Computed values

| crystal | symmetry | case | method | result |
|---|---|---|---|---|
| Sr₄Al₆WO₁₆ | I4̄3m | - | r²SCAN | energy above the convex hull 22 meV/atom; atomisation energy per atom 6.25 eV per atom; mass per unit volume 3.65 g/cm3; formation energy per atom including spin-orbit coupling -3.205 eV per atom |
| Ge₃SeS₂ | P2₁/m | - | r2SCAN+rVV10 and r2SCAN | mean energy of the longitudinal polar phonons 29 meV |
| TlAsF₆ | R3̄ | - | r²SCAN | static k value 9.0 |
| Ag3PO4 | P-43n | P 2p core level, reference: CoP, in space group 62 | r²SCAN | binding energy with respect to the top of the valence band 131.82 eV; core-level shift (CLS) 2.32 eV; initial-state contribution to the core-level shift 0.14 eV; screening contribution to ΔE_B 2.18 eV |